r2SCAN+rVV10 run on wurtzite-type ZnO(10-10), clean surface, ligand transfer O* + TaF5 → O-TaF4* + F*, which hands F to a top Zn atom (originally bonded to 3 O), surface area of 1.34 nm² per cell (remark: the saddle may be that of another motion) finished: F-Zn separation at the saddle point (bond formed in the reaction) = 1.91 angstrom, Ta-O separation at the saddle point (bond formed in the reaction) = 2.04 angstrom, Ta-F separation at the saddle point (bond broken in the reaction) = 3.36 angstrom, lower bound on the imaginary-mode wavenumber of the transition state = 26 cm⁻¹